Simulation summary

r²SCAN run on ordered Ba0.25Sr0.75Al2 [No. 160] finished: Ba 5p electron count per atom (filled states) = 5.9, occupied Ba 5p band center relative to the Fermi level = -13.51 eV, Al 3p electron count per atom (filled states) = 2.5, occupied Al 3p band center relative to the Fermi level = -2.42 eV
r²SCAN+rVV10 run on La3SnO [No. 12] finished: La 5d electron count per atom (filled states) = 1.9, occupied La 5d band center relative to the Fermi level = -1.84 eV, La 4f electron count per atom (filled states) = 0.1, occupied La 4f band center relative to the Fermi level = -2.30 eV, Sn 5s electron count per atom (filled states) = 1.4, occupied Sn 5s band center relative to the Fermi level = -7.05 eV